Compound; Case; Functional; Remark; Energy required to break the bond at T = 0 K [eV]
bond scission in a free Ir(CO)(PF3) molecule to form Ir(CO) and PF3; -; ωB97M-V//ωB97X-D3(BJ); not checked against measurements; 1.83
H atom loss from gaseous WHCl2 to form WCl2; -; B2GP-PLYP-D3(BJ)//ωB97X-D3(BJ); "not checked against measurements; a ground state's spin is unsure"; 2.94
the gas-phase dissociation WF5(NEtMe) → WF4(NEtMe) + F; -; ωB97M-V//ωB97X-D3(BJ); not checked against measurements; 4.36
Cl atom loss from gaseous BClBr to form BBr; -; PBE0-D3(BJ)//ωB97X-D3(BJ); not checked against measurements; 3.85
H atom loss from gaseous CH2I2 to form CHI2; -; PBE0-D3(BJ)//ωB97X-D3(BJ); not checked against measurements; 3.93
gas-phase dissociation AlMe2(NCO) → AlMe2 + NCO; -; B2GP-PLYP-D3(BJ)//ωB97X-D3(BJ); not checked against measurements; 5.57
O atom loss from gaseous H2NO to form NH2; -; ωB97M-V//ωB97X-D3(BJ); not checked against measurements; 3.92
bond scission in a free AlCl2(NC4H8) molecule to form AlCl2 and NC4H8; ligand: pyrrolidino; ωB97M-V//ωB97X-D3(BJ); not checked against measurements; 4.01
gas-phase dissociation GeH2Et → GeH2 + C2H5; -; PBE0-D3(BJ)//ωB97X-D3(BJ); not checked against measurements; 2.05
the gas-phase dissociation AlMe2(OSiMe3) → AlMe2 + OSiMe3; -; r2SCAN-D4//ωB97X-D3(BJ); not checked against measurements; 5.60
the gas-phase dissociation HfCl2(NH2)2 → HfCl2(NH2) + NH2; -; r2SCAN-D4//ωB97X-D3(BJ); not checked against measurements; 4.43
Cl atom loss from gaseous ZrHCl2 to form ZrHCl; -; r2SCAN-D4//ωB97X-D3(BJ); not checked against measurements; 5.32